First-principles data

- monoclinic Ca₅CuO₆ (C2/m, monoclinic): r²SCAN conduction-band effective mass 44.00 m_0
- orthorhombic Sc₄GeS₂ (Cmcm, orthorhombic): r²SCAN mean Sc Bader volume 12.9 Å^3, mean Ge Bader volume 33.9 Å^3, mean S Bader volume 25.2 Å^3